## Sb8Te3 (space group R-3m), (0001) slab
r2SCAN+D4 results
surface formation energy: 0.2 J/m2

## YCa2O3 (space group Immm)
isotropic Eliashberg theory in r2SCAN results
isotropic Eliashberg Tc: 0.4 K